{"formula": "La2YAl3O9", "sg": "Cmmm, #65", "case": "(001) biaxial strain, ε∥ = +2.4%, ε⊥ = 0", "xc": "GGA-PBEsol", "average nearest-neighbor distance ⟨dNN⟩ [Å]": 2.048, "shortest center-to-vertex distance in the Al coordination polyhedron [Å]": 1.870, "first-shell Al bond distance (max.) [Å]": 1.933}
{"formula": "ordered Ba0.5Sr0.5TiO3", "sg": "Fm-3m, #225", "case": "+4.5% [110]/[001] shear strain", "xc": "GGA-PBE", "average nearest-neighbor distance ⟨dNN⟩ [Å]": 2.149, "shortest center-to-vertex distance in the Ba coordination polyhedron [Å]": 2.773, "first-shell Ba bond distance (max.) [Å]": 2.863}
{"formula": "BaLaCuBO5", "sg": "P4bm", "case": "+3% shear strain between [001] and [100]", "xc": "r²SCAN", "average nearest-neighbor distance ⟨dNN⟩ [Å]": 1.853, "shortest center-to-vertex distance in the O coordination polyhedron [Å]": 1.381, "first-shell O bond distance (max.) [Å]": 1.984}
{"formula": "ScTaSe2Te2", "case": "2D sheet", "xc": "GGA-PBE", "average nearest-neighbor distance ⟨dNN⟩ [Å]": 2.696, "separation of the outermost nuclei along the surface normal [Å]": 3.726, "lattice parameter along the a axis [Å]": 3.694, "unit-cell edge length b [Å]": 6.646, "mean Ta-site bond distance (CN = 6) [Å]": 2.682}
{"formula": "antiperovskite Co3SnC", "sg": "Pm-3m", "case": "+2.4% biaxial strain in the (001) plane, other dimensions held", "xc": "GGA-PBE", "average nearest-neighbor distance ⟨dNN⟩ [Å]": 2.105, "shortest center-to-vertex distance in the Co coordination polyhedron [Å]": 1.921, "first-shell Co bond distance (max.) [Å]": 1.967}
{"formula": "YSc4N5", "sg": "C2/m", "case": "-4.5% biaxial strain in the (010) plane, other dimensions held", "xc": "GGA-PBE", "average nearest-neighbor distance ⟨dNN⟩ [Å]": 2.167, "shortest center-to-vertex distance in the Y coordination polyhedron [Å]": 2.262, "first-shell Y bond distance (max.) [Å]": 2.309}
{"formula": "ordered As2S0.5Se2.5", "case": "2D sheet", "xc": "GGA-PBEsol", "average nearest-neighbor distance ⟨dNN⟩ [Å]": 2.621, "separation of the outermost nuclei along the surface normal [Å]": 6.378, "lattice parameter along the a axis [Å]": 3.717, "unit-cell edge length b [Å]": 6.436, "mean As-site bond distance (CN = 6) [Å]": 2.664}
{"formula": "ordered Hf0.5Ti0.5VSi2", "sg": "Pm, #6", "case": "+4.5% [100]/[010] shear strain", "xc": "GGA-PBEsol", "average nearest-neighbor distance ⟨dNN⟩ [Å]": 2.431, "shortest center-to-vertex distance in the Ti coordination polyhedron [Å]": 2.548, "first-shell Ti bond distance (max.) [Å]": 2.801}
{"formula": "SrAgPO4", "sg": "Cmcm, #63", "case": "lattice fixed to that of CaAgPO4", "xc": "GGA-PBEsol", "average nearest-neighbor distance ⟨dNN⟩ [Å]": 1.760, "mean Sr-site bond distance (CN = 6) [Å]": 2.385}
{"formula": "lonsdaleite (C)", "case": "(0001) biaxial strain, ε∥ = +1.6%, ε⊥ = 0", "xc": "GGA-PBE", "average nearest-neighbor distance ⟨dNN⟩ [Å]": 1.564, "shortest center-to-vertex distance in the C coordination polyhedron [Å]": 1.564, "first-shell C bond distance (max.) [Å]": 1.567}
{"formula": "AsSbNP", "sg": "P3m1, #156", "case": "lattice fixed to that of InSbNP", "xc": "PBE+D3(BJ)", "average nearest-neighbor distance ⟨dNN⟩ [Å]": 2.331, "mean As-site bond distance (CN = 3) [Å]": 2.096}
{"formula": "TiWC", "sg": "P3m1", "case": "+2% biaxial strain in the (10-10) plane, other dimensions held", "xc": "r²SCAN", "average nearest-neighbor distance ⟨dNN⟩ [Å]": 2.128, "shortest center-to-vertex distance in the Ti coordination polyhedron [Å]": 2.122, "first-shell Ti bond distance (max.) [Å]": 2.146}
{"formula": "PtSeTe", "sg": "P3m1, #156", "case": "uniaxially strained by +2% along [1-100], zero transverse strain", "xc": "r²SCAN+D3(BJ)", "average nearest-neighbor distance ⟨dNN⟩ [Å]": 2.609, "shortest center-to-vertex distance in the Se coordination polyhedron [Å]": 2.589, "first-shell Se bond distance (max.) [Å]": 2.610}
{"formula": "TaVO4", "sg": "I41md", "case": "on the lattice of TaNbO4", "xc": "GGA-PBEsol", "average nearest-neighbor distance ⟨dNN⟩ [Å]": 1.994, "mean V-site bond distance (CN = 6) [Å]": 2.041}
{"formula": "HfN", "sg": "P6_3/mmc, #194", "xc": "LDA", "remark": "doubtful", "average nearest-neighbor distance ⟨dNN⟩ [Å]": 2.236}
{"formula": "Hf2ZrS6", "sg": "C2/m", "case": "+1% biaxial strain in the (001) plane, other dimensions held", "xc": "PBE+D3(BJ)", "average nearest-neighbor distance ⟨dNN⟩ [Å]": 2.545, "shortest center-to-vertex distance in the Hf coordination polyhedron [Å]": 2.542, "first-shell Hf bond distance (max.) [Å]": 2.546}
{"formula": "ZrSiC2", "sg": "P63mc", "case": "+2.4% biaxial strain in the (0001) plane, other dimensions held", "xc": "GGA-PBEsol", "average nearest-neighbor distance ⟨dNN⟩ [Å]": 1.996, "shortest center-to-vertex distance in the Si coordination polyhedron [Å]": 1.914, "first-shell Si bond distance (max.) [Å]": 2.025}
{"formula": "HfZrV2Si2Ge2", "sg": "Pmm2", "case": "-2.25% uniaxial strain along [001], other dimensions held", "xc": "GGA-PBEsol", "average nearest-neighbor distance ⟨dNN⟩ [Å]": 2.624, "shortest center-to-vertex distance in the Zr coordination polyhedron [Å]": 2.689, "first-shell Zr bond distance (max.) [Å]": 2.900}
{"formula": "WCu", "sg": "R-3m", "case": "on the lattice of WNi", "xc": "GGA-PBEsol", "average nearest-neighbor distance ⟨dNN⟩ [Å]": 2.646, "mean Cu-site bond distance (CN = 12) [Å]": 2.661}
{"formula": "La2PbSnO6", "sg": "R-3", "case": "on the lattice of La2PbTiO6", "xc": "GGA-PBE", "average nearest-neighbor distance ⟨dNN⟩ [Å]": 2.163, "mean Sn-site bond distance (CN = 6) [Å]": 2.070}
{"formula": "HfTi3Se6S2", "case": "sheet, on the lattice of HfSn3Se6S2", "xc": "GGA-PBEsol", "average nearest-neighbor distance ⟨dNN⟩ [Å]": 2.549, "separation of the outermost nuclei along the surface normal [Å]": 2.955, "mean Ti-site bond distance (CN = 6) [Å]": 2.569}
{"formula": "HfSTe", "case": "sheet, +3.6% biaxial strain in its plane", "xc": "GGA-PBEsol", "average nearest-neighbor distance ⟨dNN⟩ [Å]": 2.661, "separation of the outermost nuclei along the surface normal [Å]": 3.066, "shortest center-to-vertex distance in the Hf coordination polyhedron [Å]": 2.545, "first-shell Hf bond distance (max.) [Å]": 2.545}
{"formula": "ZrHfC2", "sg": "Pmmn", "case": "on the lattice of ZrTiC2", "xc": "r²SCAN", "average nearest-neighbor distance ⟨dNN⟩ [Å]": 2.255, "mean Hf-site bond distance (CN = 6) [Å]": 2.260}
{"formula": "HfWO4", "sg": "Cmmm, #65", "case": "(001) biaxial strain, ε∥ = -1.5%, ε⊥ = 0", "xc": "r²SCAN", "average nearest-neighbor distance ⟨dNN⟩ [Å]": 2.006, "shortest center-to-vertex distance in the W coordination polyhedron [Å]": 1.971, "first-shell W bond distance (max.) [Å]": 2.039}